First-principles data

| crystal | space group | system | method | remark | result |
|---|---|---|---|---|---|
| Mn$_{3}$O$_{8}$Zn$_{2}$ | P6$_{3}$mc, no. 186 | Al$_{\mathrm{Zn}}$ (6-fold site), 1 in 4 | PBE | - | M$_{tot}$ per cell 17 μB; largest on-site spin moment 2.767 μB |
| wurtzite CdTe | - | In$_{\mathrm{Cd}}$, 1 in 18 | PBE0 | - | M$_{tot}$ per cell 0.997 μB; largest on-site spin moment 0.121 μB |
| InN$_{2}$Sc | P3m1, no. 156 | Pb$_{\mathrm{In}}$ (site 1 of 3), 1 in 9 | LDA | doubtful | M$_{tot}$ per cell 0.001 μB; largest on-site spin moment 0.000 μB |
| chalcopyrite AgAlTe$_{2}$ | - | Ge$_{\mathrm{Al}}$, 1 in 10 | r²SCAN+D3(BJ)-ATM | - | M$_{tot}$ per cell 0.913 μB; largest on-site spin moment 0.104 μB |
| FePTe3 | - | neutral P vacancy in a sheet, 30-atom cell | PBE | doubtful: the moment doesn't fit the electron count, so bands are partly filled on this k-mesh | M$_{tot}$ per cell 3.231 μB; largest on-site spin moment 0.606 μB |
| Ge$_{2}$Si$_{7}$Sn | Cm, no. 8 | neutral V$_{\mathrm{Si}}$ (site 7 of 7), 30-atom cell | PBE | doubtful | M$_{tot}$ per cell 0.221 μB; largest on-site spin moment 0.016 μB |
| BiSb$_{3}$Se$_{3}$Te$_{3}$ | Cm, no. 8 | neutral Bi$_{\mathrm{Se}}$ (next to 3 Bi and 3 Sb), 30-atom cell | r²SCAN+D4 | doubtful: the moment doesn't fit the electron count, so bands are partly filled on this k-mesh | M$_{tot}$ per cell 0.552 μB; largest on-site spin moment 0.098 μB |
| wurtzite BP | - | neutral V$_{\mathrm{P}}$, 36-atom cell | rVV10 | - | M$_{tot}$ per cell 1.011 μB; largest on-site spin moment 0.144 μB |
| Mo$_{2}$SeTe$_{3}$ | P3m1, no. 156 | neutral V$_{\mathrm{Mo}}$ (site 1 of 4), 36-atom cell | LDA | doubtful | M$_{tot}$ per cell 0.479 μB; largest on-site spin moment 0.064 μB |
| AlBN2 | P3m1 | neutral B vacancy, under -1% of biaxial strain in the (0001) plane, 36-atom cell | PBEsol+D3 | doubtful: the moment doesn't fit the electron count, so bands are partly filled on this k-mesh | M$_{tot}$ per cell 1.149 μB; largest on-site spin moment 0.111 μB |
| HfO$_{4}$Zr | P$\bar{4}$m2, no. 115 | neutral V$_{\mathrm{Zr}}$, 24-atom cell | LDA | - | M$_{tot}$ per cell 4.001 μB; largest on-site spin moment 0.537 μB |
| Mo$_{3}$S$_{8}$W | Imm2, no. 44 | Sb$_{\mathrm{Mo}}$ (site 2 of 2), 1 in 6 | LDA | doubtful | M$_{tot}$ per cell 0.049 μB; largest on-site spin moment 0.012 μB |
| Al$_{5}$In$_{3}$P$_{8}$ | Cm, no. 8 | neutral In$_{\mathrm{P}}$ (site 6 of 8), 32-atom cell | PBEsol | doubtful | M$_{tot}$ per cell 0.222 μB; largest on-site spin moment 0.018 μB |
| NiP$_{4}$Si$_{3}$ | Fmm2, no. 42 | neutral P$_{\mathrm{Ni}}$, under +0.75% of biaxial strain in the (110) plane, 32-atom cell | PBE | doubtful | M$_{tot}$ per cell 0.241 μB; largest on-site spin moment 0.075 μB |
| Al$_{3}$As$_{2}$P | Cc, no. 9 | neutral V$_{\mathrm{P}}$, 36-atom cell | HSEsol | doubtful | M$_{tot}$ per cell 0.500 μB; largest on-site spin moment 0.030 μB |
| MgO$_{2}$Zn | R$\bar{3}$m, no. 166 | neutral V$_{\mathrm{Zn}}$, 32-atom cell | LDA | - | M$_{tot}$ per cell 2 μB; largest on-site spin moment 0.277 μB |
| CuCrS2 | R3m | neutral Cr-on-Cu antisite, 28-atom cell | PBEsol | - | M$_{tot}$ per cell 23.99 μB; largest on-site spin moment 3.043 μB |
| K$_{4}$P$_{2}$Zn | R$\bar{3}$m, no. 166 | Si$_{\mathrm{P}}$, 1 in 8 | PBE | doubtful | M$_{tot}$ per cell 1 μB |
| Al$_{3}$GaO$_{6}$ | R3, no. 146 | Pb$_{\mathrm{Ga}}$, 1 in 4 | WC | - | M$_{tot}$ per cell 0.968 μB; largest on-site spin moment 0.237 μB |
| Hf$_{3}$O$_{8}$Zr | P1, no. 1 | neutral V$_{\mathrm{Hf}}$ (site 1 of 3), 24-atom cell | LDA | doubtful: the moment doesn't fit the electron count, so bands are partly filled on this k-mesh | M$_{tot}$ per cell 2.808 μB; largest on-site spin moment 0.445 μB |
| GeSi2N4 | P21/m | C substituting for N (site 2 of 4), 1 in 16 | LDA | - | M$_{tot}$ per cell 1 μB; largest on-site spin moment 0.325 μB |
| La2ScAlO6 | R-3 | Cd substituting for Sc, 1 in 4 | vdW-DF-C09 | doubtful: a missing or small moment may come from starting with too little spin, or none | M$_{tot}$ per cell 0.000 μB; largest on-site spin moment 0.000 μB |
| CaCu5-type LaNi$_{5}$ | P6/mmm, no. 191 | neutral V$_{\mathrm{La}}$, 36-atom cell | PBEsol | doubtful | M$_{tot}$ per cell 9.975 μB |
| 2H-MoSe$_{2}$ | P6$_{3}$/mmc, no. 194 | Nb$_{\mathrm{Mo}}$, under +3% of biaxial strain in the (0001) plane, 25% Nb | revPBE | doubtful | M$_{tot}$ per cell 0.198 μB; largest on-site spin moment 0.115 μB |